{"formula": "fluorite uranium dioxide", "xc": "DFT-LDA", "spin moment of U [μB]": 1.60, "lab value": "ordered moment 1.8 μB (fluorite, for U, 0 K)"}
{"formula": "AlB2-type uranium diboride", "xc": "optB88-vdW", "spin moment of U [μB]": 0.00}
{"formula": "L12 uranium trialuminide", "xc": "r2SCANh", "spin moment of U [μB]": 2.41}